Simulation summary

Calculations on ordered Si0.5Ge0.5(100) surface (Pnma) (H-terminated 19.6 Å slab) with r2SCAN yield a calculated electronic band gap of 0.7 eV. Measurements on Si0.5Ge0.5 (alloy, amorphous) find an optical gap of 1.45 eV (film, hydrogenated a-Si,Ge:H, about 50 at.% Ge, glow discharge, Tauc plot).
Calculations on MnP-type PdSi(010) surface (Pnma) (film 3.4 angstroms in thickness) with r2SCAN yield a calculated electronic band gap of 0.0 eV. Experimentally, bulk PdSi (B31, Pnma) has a band gap of 0 eV (a metal, no gap).
With HSE06@PBE, we obtain for a (110) film of InAs (indium arsenide) (around 13 angstroms thick, outermost arsenic swapped out for antimony) a calculated electronic band gap of 0.7 eV.
Calculations on the (100) surface of ScTaO4 (Cmmm) (6.7 Å film) with PBE yield a calculated electronic band gap of 1.4 eV.